First-principles data

crystal & symmetry & theory & density [g/cm³] & energy above competing phases [meV/atom] & cohesive energy [eV/atom] \\
\hline
BaFeTe3 & P21/c & r²SCAN & 5.76 & 93 & 3.52 \\